First-principles data

Calculations on a vanadium-for-Si substitution paired with a B-for-C substitution in 4H-SiC (4H polytype, 0 charge state, at the C site with 4 Si neighbors at 1.89 Å and the Si site with 4 C neighbors at 1.88–1.89 Å) with r²SCAN yield a ⟨q_Bader⟩ over 3 C atoms at 2.4 Å from the defect centre of -2.40 e, a ⟨q_Bader⟩ over 3 Si atoms at 2.5 Å from the defect centre of 2.56 e, a ⟨q_Bader⟩ over 4 Si atoms at 3.2 Å from the defect centre of 2.74 e, a Bader charge on a single C atom at 3.3 Å from the defect centre of -2.74 e, a ⟨q_Bader⟩ over 3 Si atoms at 3.8 Å from the defect centre of 2.73 e and a Bader charge on a single C atom at 4.0 Å from the defect centre of -2.73 e. With r2SCAN on r2SCAN+rVV10 geometries, we obtain for a C atom (bonded to 2 H, C and Al, and to Hf of the surface) of intact adsorbed AlEt3 on bare monoclinic HfO2(001) (coverage 0.95 per nm²) (remark: the surface is metastable, as it has a lower form; at best metastable, as a reacted form is lower) a Bader atomic charge q(C) in the electronic ground state of -0.73 e, a q_Bader(C) with the core hole (hole charge included) of -1.37 e and an adsorbate's uptake of Bader electrons in response to core ionisation (overstates the charge transfer) of 0.21. Calculations on a C atom (in C6H18N3Ti; bonded to 3 H and N; 5.1 Å above the adsorbate-free surface's top heavy atom; one of 5 alike) of reacted TiCp(NMe2)3 (split into C6H18N3Ti (on Si and Ti) and C5H5 (on Ti)) on bare (001) surface of C54-TiSi₂ (adsorbed at a surface density of 0.64 × 10¹⁴ per cm²) with r2SCAN on r2SCAN+rVV10 geometries (remark: the thin slab distorts; the surface is metastable, as it has a lower form; other products may be lower; the hole is probably overscreened in this small cell; a charge-transfer final state, so the main line may lie higher) yield a q_Bader(C) with the core hole (hole charge included) of -0.75 e and an adsorbate's uptake of Bader electrons in response to core ionisation (overstates the charge transfer) of 0.74. With r2SCAN on r2SCAN+rVV10 geometries, we obtain for a C atom (in C2H6Ga; bonded to 3 H and Ga; one of 2 alike) of reacted GaMe3 (split into C2H6ClGa (with Cl from the slab, with no bond to the surface) and CH3 (on Si)) on α-cristobalite SiO2(101) with 4.9 Cl per nm² (coverage 0.61 per nm²) (remark: other products may be lower) a Bader atomic charge q(C) in the electronic ground state of -0.42 e, a q_Bader(C) with the core hole (hole charge included) of -1.24 e and an adsorbate's uptake of Bader electrons in response to core ionisation (overstates the charge transfer) of 0.15. With r2SCAN on r2SCAN+rVV10 geometries, we obtain for a C atom (bonded to 3 H and C) of intact adsorbed acetic acid on fluorine-terminated anatase TiO₂(101) (5.2 terminal F/nm², 5.2 bridging F/nm²) (adsorbed at a surface density of 0.86 × 10¹⁴ per cm²) a Bader atomic charge q(C) in the electronic ground state of 0.01 e, a q_Bader(C) with the core hole (hole charge included) of -1.13 e and an adsorbate's uptake of Bader electrons in response to core ionisation (overstates the charge transfer) of 0.13. Calculations on a C atom (bonded to 3 H and Si; C-Si 1.85 Å) of intact adsorbed SiMe2(NMe2)2 on (111)-oriented bixbyite In₂O₃ with a bare surface (adsorbed at a surface density of 0.56 × 10¹⁴ per cm²) with r2SCAN on r2SCAN+rVV10 geometries yield a Bader atomic charge q(C) in the electronic ground state of -0.75 e, a q_Bader(C) with the core hole (hole charge included) of -1.45 e and an adsorbate's uptake of Bader electrons in response to core ionisation (overstates the charge transfer) of 0.13. Calculations on a C atom (bonded to H, 2 C and Mg; one of 2 alike) of intact adsorbed MgCp2 on clean Mo(110) surface (adsorbed at a surface density of 0.89 × 10¹⁴ per cm²) with r2SCAN on r2SCAN+rVV10 geometries (remark: partly dissociated, with a bond stretched by over 18%) yield a Bader atomic charge q(C) in the electronic ground state of -0.27 e, an adsorbate's uptake of Bader electrons in response to core ionisation (overstates the charge transfer) of 0.87 and a range of initial-state C 1s core-level shifts among like atoms (max − min) of 0.13 eV. Calculations on an additional C atom in a-Ta₂N (single model cell, deepest site, distances to Ta of 2.15, 2.16, 2.18, 2.22, 2.25, 2.30 Å) with r²SCAN (remark: a most stable site has a host atom moved to another place, and a lower one may have been missed; a learned potential made the glass) yield a C net atomic charge (Bader partitioning) of -1.97 e, an estimated partial volume per C atom of 6.3 Å^3 and a maximum atomic displacement in the host (occurring for N) of 2.94 Å. With r2SCAN on r2SCAN+rVV10 geometries, we obtain for a C atom (bonded to 2 H, N and C; one of 3 alike) of intact adsorbed NEt3 on clean Co(0001) surface (adsorbed at a surface density of 1.19 × 10¹⁴ per cm²) (remark: the hole is probably overscreened in this small cell) a q_Bader(C) with the core hole (hole charge included) of -0.79 e and an adsorbate's uptake of Bader electrons in response to core ionisation (overstates the charge transfer) of 0.38. Calculations on a C atom (in C2H2F3O2; bonded to H, 2 O and C) of reacted CF3COOH (turned into C2H2F3O2 (with H from the slab, on Si)) on Si(111) with a full monolayer of H, one bound to each top Si atom (adsorbed at a surface density of 0.87 × 10¹⁴ per cm²) with r2SCAN on r2SCAN+rVV10 geometries (remark: other products may be lower) yield a Bader atomic charge q(C) in the electronic ground state of 1.21 e, a q_Bader(C) with the core hole (hole charge included) of 0.02 e and an adsorbate's uptake of Bader electrons in response to core ionisation (overstates the charge transfer) of 0.16. With r2SCAN on r2SCAN+rVV10 geometries, we obtain for a C atom (bonded to 3 H and C; one of 2 alike) of intact adsorbed ZnEt2 on clean, dimerized Si₀.₅Ge₀.₅(100) with p(2x2) dimer buckling (adsorbed at a surface density of 0.82 × 10¹⁴ per cm²) (remark: one random arrangement of the alloy; at best metastable, as a reacted form is lower) a Bader atomic charge q(C) in the electronic ground state of 0.10 e, a q_Bader(C) with the core hole (hole charge included) of -1.10 e and an adsorbate's uptake of Bader electrons in response to core ionisation (overstates the charge transfer) of 0.13. With r²SCAN, we obtain for the C interstitial in TiAlN₂ (I4₁/amd) (kick-out geometry (lowest energy), C in the N site with the ejected N nearby, 1 N neighbours of C, host N moved off lattice positions) a partial charge on carbon from Bader analysis of -0.85 e and a C Bader volume of 8.7 Å^3. Calculations on a C atom (in CH3; bonded to 3 H, and to Si of the surface) of reacted AlMeCl2 (split into AlCl2 (on Co) and CH3 (on Si)) on clean CoSi₂(111) surface with Si–Co–Si trilayer termination (adsorbed at a surface density of 0.91 × 10¹⁴ per cm²) with r2SCAN on r2SCAN+rVV10 geometries (remark: other products may be lower) yield a Bader atomic charge q(C) in the electronic ground state of -0.78 e, a q_Bader(C) with the core hole (hole charge included) of -1.38 e and an adsorbate's uptake of Bader electrons in response to core ionisation (overstates the charge transfer) of 0.45. Calculations on a C atom (bonded to O and Mo, and to N of the surface; C-O 1.33 Å, C-Mo 2.22 Å, C-surface N 1.35 Å) of intact adsorbed Mo(CO)6 on clean AlN(10-10) surface (adsorbed at a surface density of 1.08 × 10¹⁴ per cm²) with r2SCAN on r2SCAN+rVV10 geometries (remark: a bond of the surface opens; less sure, as electrons probably drifted into a level that the hole pulls down) yield a q_Bader(C) with the core hole (hole charge included) of 0.07 e and an adsorbate's uptake of Bader electrons in response to core ionisation (overstates the charge transfer) of 0.93. Calculations on a C atom (in a molecule with no bond to the surface; bonded to 2 H, O and C) of intact adsorbed SiMe3(OEt) on Ru(0001)-(2×2) with 0.25 ML of O in hcp sites (adsorbed at a surface density of 0.99 × 10¹⁴ per cm²) with r2SCAN on r2SCAN+rVV10 geometries yield a Bader atomic charge q(C) in the electronic ground state of 0.49 e, a q_Bader(C) with the core hole (hole charge included) of -0.58 e and an adsorbate's uptake of Bader electrons in response to core ionisation (overstates the charge transfer) of 0.29. With r2SCAN on r2SCAN+rVV10 geometries, we obtain for a C atom (in C6H14O3V; bonded to H, O and 2 C; one of 2 alike) of the adsorbed product of the step O-H* + VO(OiPr)3 → O-VO(OiPr)2* + iPrOH on hydroxylated α-Al2O3(0001), with 15.3 bridging OH per nm² (coverage 0.73 per nm²) (remark: the product may have lower forms) a Bader atomic charge q(C) in the electronic ground state of 0.53 e, a q_Bader(C) with the core hole (hole charge included) of -0.54 e and an adsorbate's uptake of Bader electrons in response to core ionisation (overstates the charge transfer) of 0.15. Calculations on a C atom (in C6O5W; bonded to O and W, and to N of the surface) of reacted W(CO)6 (split into C6O5W (on Ga and N) and O (on Ga)) on clean GaN(10-10) surface (adsorbed at a surface density of 1.01 × 10¹⁴ per cm²) with r2SCAN on r2SCAN+rVV10 geometries (remark: other products may be lower) yield a Bader atomic charge q(C) in the electronic ground state of 0.98 e. Calculations on a C atom (in C5HF6O2; bonded to 3 F and C; one of 2 alike) of reacted hexafluoroacetylacetone (enol) (split into C5HF6O2 (on Zn) and H (on O)) on wurtzite ZnO(10-10) hydroxylated to 3.0 terminal and 3.0 bridging OH plus 3.0 adsorbed H₂O per nm² (adsorbed at a surface density of 0.75 × 10¹⁴ per cm²) with r2SCAN on r2SCAN+rVV10 geometries (remark: other products may be lower) yield a Bader atomic charge q(C) in the electronic ground state of 1.83 e, a q_Bader(C) with the core hole (hole charge included) of 0.90 e and an adsorbate's uptake of Bader electrons in response to core ionisation (overstates the charge transfer) of 0.10.